Computed values

Crystal & Symmetry & System & Theory & ħω_min of the three I normal modes (frozen host) [meV] & Second-lowest of the three local vibrational mode energies of I (host atoms fixed) [meV] & Highest I vibrational frequency ħω in the rigid-lattice approximation [meV] \\
\hline
nickel silicide Ni$_{3}$Si & Pm$\bar{3}$m & iodine interstitial (I$_\text{i}$), another low site, I takes a site of Si and pushes that atom out, I next to 12 Ni, host Si/Ni displaced off the lattice sites, 0.02 Å from the nearest ideal Si site & r2SCAN meta-GGA & 19 & 20 & 22 \\
titanium silicide TiSi & Pnma & I bound to the Ti vacancy, I next to 6 Si and 4 Ti, host Si displaced off the lattice sites & r2SCAN meta-GGA & 19 & 20 & 23 \\